Simulation summary

* Mo8Ta (I4/mmm, No. 139): GGA-PBEsol K_0 274 GPa
* TaYB4 (P6/mmm, No. 191): PET-OMat-S (machine-learned potential) K_0 216 GPa
* Cd3BeS3Te (R3m): LC-ωPBE K_0 69 GPa
* IrMoGeSi (P4mm, No. 99): GGA-PBEsol K_0 236 GPa
* IrMoZrTi (F-43m, No. 216): GGA-PBEsol K_0 206 GPa
* RuTi2Hf (P4/mmm, No. 123): PET-OMat-S (machine-learned potential) K_0 132 GPa
* HfMg4Ge3O12 (P-1, No. 2): GGA-PBEsol K_0 192 GPa
* cubic perovskite barium metasilicate: MACE-MPA-0 (machine-learned potential) K_0 180 GPa
* AgZn5Si (P4/mmm, No. 123): PET-OMat-S (machine-learned potential) K_0 73 GPa
* PbRh5 (R32, No. 155): MACE-MPA-0 (machine-learned potential) K_0 197 GPa
* Al4NP2Bi (P-4m2): HSE06 hybrid DFT K_0 90 GPa
* Al2Pd2MgBa (P-3m1, No. 164): GGA-PBEsol K_0 61 GPa
* SnPb4Se2Te3 (R3m, No. 160): GGA-PBEsol K_0 49 GPa
* Ca2BaI5Br (Cm, No. 8): PET-MAD-S 1.6 (machine-learned potential) K_0 18 GPa
* aluminum diboride (P6/mmm, No. 191): DFT-LDA K_0 197 GPa; vs observed: bulk modulus = 170 GPa
* TlYSTe (R3m, No. 160): DFT-LDA K_0 43 GPa